| Formula | Case | Method | Remark | Result |
|---|---|---|---|---|
| breaking of the Sn-O bond in a cluster model of SnO₂, Sn(OH)₃-OSn(OH)₃, on reaction with H₃PO₄ in the aqueous phase | 1 further explicit water, etchant at 1 mol/L, an alternative to the lowest path found, a path on which the metal first binds the new group | PBE0-D3(BJ)/SMD//B3LYP-D4 | this method missed its lab check; the metal has fewer neighbors than in many solids, so may react far more easily than its film; the metal may hold too few waters; ωB97M-V's barriers on metals are below measured ones; forms with a further bridge, which can be much lower, were left out | effective activation Gibbs energy at 25 °C (maximum rise above the lowest preceding minimum, reactants included) 37.7 kJ/mol |
| aqueous oxidation of the Si-H bond of Si-H on the dimer of a nine-atom cage cut from Si(100) and capped with H (a cluster model of silicon) by peracetic acid with HF | 3 further explicit waters, etchant at 1 mol/L, its parts already together, one-step oxidation | ωB97M-V/C-PCM//B3LYP-D4 | this method missed its lab check | effective activation Gibbs energy at 25 °C (maximum rise above the lowest preceding minimum, reactants included) 141.1 kJ/mol; log10 of the Eyring rate constant per bond (s⁻¹) at 25 °C and 1 M preassociated etchant -11.9 |
| the aqueous cleavage of the Si-H bond of Si(OH)3-H by OH⁻ with N(CH3)4⁺ | 3 further explicit waters, etchant at 1 mol/L, its parts already together, associative path | LC-ωPBE-D3(BJ)/SMD//B3LYP-D4 | this method missed its lab check; B3LYP-D4 and ωB97M-V disagree, so the saddle may be misplaced | effective activation Gibbs energy at 25 °C (maximum rise above the lowest preceding minimum, reactants included) 55.6 kJ/mol; log10 of the Eyring rate constant per bond (s⁻¹) at 25 °C and 1 M preassociated etchant 3.1 |
| the aqueous oxidation of the Si-Ge bond of SiH(GeH3)(OH)-GeH3 (a cluster model of SiGe) by peracetic acid with HF | 3 further explicit waters, etchant at 1 mol/L, its parts already together, multistep oxidation | PBE0-D3(BJ)/SMD//B3LYP-D4 | this method missed its lab check; ωB97M-V's barriers for Ge and SiGe are far above those from measured etch rates | effective activation Gibbs energy at 25 °C (maximum rise above the lowest preceding minimum, reactants included) 69.6 kJ/mol; log10 of the Eyring rate constant per bond (s⁻¹) at 25 °C and 1 M preassociated etchant 0.6 |